Calculated properties

When amorphous Al-Si-Mg-P-O (cation ratio Al:Si:Mg:P = 30:30:26:14) is calculated with r²SCAN+rVV10 (remark: a learned potential made the glass), the κ_min (Cahill-Pohl, 300 K) is 1.2 W/m·K, the high-temperature amorphous limit of thermal conductivity (Cahill–Pohl) is 1.4 W/m·K, the longitudinal wave velocity is 6.42 km/s and the transverse sound velocity is 3.63 km/s.
We ran r²SCAN+rVV10 on amorphous Ti-Al-Hf-O (cation ratio Ti:Al:Hf = 50:30:20) (remark: a learned potential made the glass) and found that its κ_min (Cahill-Pohl, 300 K) is 1.2 W/m·K, its high-temperature amorphous limit of thermal conductivity (Cahill–Pohl) is 1.4 W/m·K, its longitudinal wave velocity is 6.18 km/s and its transverse sound velocity is 3.31 km/s.
When amorphous Si38Sr2.9O19.5N39.6 is calculated with r²SCAN+rVV10 (remark: a learned potential made the glass), the κ_min (Cahill-Pohl, 300 K) is 1.4 W/m·K, the high-temperature amorphous limit of thermal conductivity (Cahill–Pohl) is 2.0 W/m·K, the longitudinal wave velocity is 8.53 km/s and the transverse sound velocity is 4.89 km/s.
We ran r²SCAN+rVV10 on amorphous In56Zn28Al16 oxide (remark: a learned potential made the glass) and found that its κ_min (Cahill-Pohl, 300 K) is 0.93 W/m·K, its high-temperature amorphous limit of thermal conductivity (Cahill–Pohl) is 1.0 W/m·K, its longitudinal wave velocity is 5.12 km/s and its transverse sound velocity is 2.54 km/s.
When amorphous Se-As-In (35 at.% As and 17 at.% In, balance Se) is calculated with r²SCAN+rVV10 (remark: a learned potential made the glass; its conductivities tend to be high), the κ_min (Cahill-Pohl, 300 K) is 0.32 W/m·K, the high-temperature amorphous limit of thermal conductivity (Cahill–Pohl) is 0.33 W/m·K, the longitudinal wave velocity is 2.61 km/s and the transverse sound velocity is 1.40 km/s.
When melt-quenched amorphous Hf0.64Sc0.28Al0.08O1.28N0.36 is calculated with r²SCAN+rVV10 (remark: a learned potential made the glass), the κ_min (Cahill-Pohl, 300 K) is 0.98 W/m·K, the high-temperature amorphous limit of thermal conductivity (Cahill–Pohl) is 1.1 W/m·K, the longitudinal wave velocity is 5.26 km/s and the transverse sound velocity is 2.75 km/s.
We ran r²SCAN+rVV10 on amorphous Si-Ca-Ti-Al-O (cation ratio Si:Ca:Ti:Al = 58:16:15:11) (remark: a learned potential made the glass) and found that its κ_min (Cahill-Pohl, 300 K) is 1.1 W/m·K, its high-temperature amorphous limit of thermal conductivity (Cahill–Pohl) is 1.2 W/m·K, its longitudinal wave velocity is 5.86 km/s and its transverse sound velocity is 3.35 km/s.
When amorphous In-Mg-Zn-O (cation ratio In:Mg:Zn = 61:20:19) is calculated with r²SCAN+rVV10 (remark: a learned potential made the glass), the κ_min (Cahill-Pohl, 300 K) is 0.94 W/m·K, the high-temperature amorphous limit of thermal conductivity (Cahill–Pohl) is 1.1 W/m·K, the longitudinal wave velocity is 5.21 km/s and the transverse sound velocity is 2.63 km/s.